Computed values

At the rev-vdW-DF2//r2SCAN+rVV10 level, the reaction HfCp(NMe2)3 → Hf(C5H5)(NMe2)2* + NMe2* (HfCp(NMe2)3 = (cyclopentadienyl)tris(dimethylamido)hafnium) at a full inhibitor layer of pyrrole (bound by pyrrole → C4H4N* + ½ H2; 4.0 per nm²), less one molecule per cell, on bare Cu(111) (1.48 nm² cell) (remark: not checked against measurements; a surface atom is drawn up, over an unknown barrier; from a constrained structure, not a true saddle; the inhibitors move aside, over an unknown barrier) shows a transition-state energy (relative to the separated reactants) of 0.62 eV, an activation barrier (from the adsorbed state) of 1.57 eV and a shift of the transition-state energy by the inhibitor (inhibited less uninhibited surface, each at its best site) of 0.81 eV.

At the optB88-vdW//r2SCAN+rVV10 level, the reaction O-H* + HfCl4 → O-HfCl3* + HCl at a full inhibitor layer of dichlorodimethylsilane (bound by SiMe2Cl2 + H* → SiC2H6Cl* + HCl; 2.8 per nm²), less one molecule per cell, on OH-terminated amorphous SiO2 (4.1 OH nm⁻²) (1.45 nm² cell) (remark: not checked against measurements; one patch of a glass that a learned potential made; the slab has a lower form) shows a transition-state energy (relative to the separated reactants) of -0.30 eV, an activation barrier (from the adsorbed state) of 0.66 eV, a shift of the transition-state energy by the inhibitor (inhibited less uninhibited surface, each at its best site) of 0.39 eV, a reaction energy (from the separated reactants to the adsorbed products) of -0.48 eV and a reaction energy (from the separated reactants to the separated products) of -0.31 eV.